Computed values

potassium fluoroselenite (space group #11) by DFT-r2SCAN → elastic tensor component C44 7.6 GPa, elastic tensor component C55 7.9 GPa, elastic tensor component C66 15.2 GPa, elastic tensor component C15 -1.2 GPa, elastic tensor component C25 -1.9 GPa, elastic tensor component C35 -3.3 GPa
CaNi2In2 (space group #12) by DFT-r2SCAN → elastic tensor component C46 -0.1 GPa